We ran PET-OMat-S (machine-learned potential) on AlMoRhCo [#47] (pressurized to 7.5 GPa) and found that its V/N is 13.1 Å³/atom.

When ordered Mg₀.₂₅Zn₀.₇₅O [#8] is calculated with DFT (PBEsol), the V/N is 11.8 Å³/atom.